{"formula": "praseodymium oxyselenide (Pr₂O₂Se)", "sg": "#164", "xc": "HSEsol", "net moment [μB per atom]": 0.80}
{"formula": "Mn3ZnC2", "sg": "P63/mmc", "case": "spins alternating (11-20) planes", "xc": "DFT (r2SCAN)", "net moment [μB per atom]": 0.00}
{"formula": "Fe₆Ge₄Si₂Ti", "sg": "#191", "xc": "hybrid DFT (HSE06)", "net moment [μB per atom]": 0.02}
{"formula": "Re3Se2Te4", "sg": "P-6m2", "xc": "rVV10", "net moment [μB per atom]": 0.19}
{"formula": "AlCo₇", "sg": "#225", "case": "+2.25% (001) biaxial strain, out-of-plane dimension fixed", "xc": "DFT (PBEsol)", "net moment [μB per atom]": 1.25}
{"formula": "CoCuRhW", "sg": "#216", "xc": "r2SCAN-L", "net moment [μB per atom]": 0.27}
{"formula": "Rb2ReCl6", "sg": "Fm-3m", "xc": "DFT (r2SCAN)", "net moment [μB per atom]": 0.33}
{"formula": "FeCo3Ni3", "sg": "P63/m", "case": "-3.6% biaxial strain in the (0001) plane", "xc": "DFT (PBEsol)", "net moment [μB per atom]": 1.31}
{"formula": "Fe3Si", "sg": "Fm-3m", "case": "spins alternating (110) planes", "measured": "Fe3Si (DO3, Fm-3m): saturation moment per atom 1.2 μB (extrapolated to 0 K)", "xc": "MS1", "net moment [μB per atom]": 0.00}
{"formula": "Ba2NiO3F", "sg": "P4/nmm", "xc": "DFT (LDA)", "net moment [μB per atom]": 0.11}
{"formula": "tetragonal perovskite monostrontium ruthenate", "sg": "#140", "case": "+2.4% (100) biaxial strain, out-of-plane dimension fixed", "measured": "unstrained SrRuO3 (orthorhombic): saturation moment per atom 0.28 μB (low temperature)", "xc": "DFT (PBEsol)", "net moment [μB per atom]": 0.36}
{"formula": "nickel(II) metaborate (NiB₂O₄)", "sg": "#15", "case": "+−+− spin arrangement", "xc": "DFT (PBEsol)", "net moment [μB per atom]": 0.00}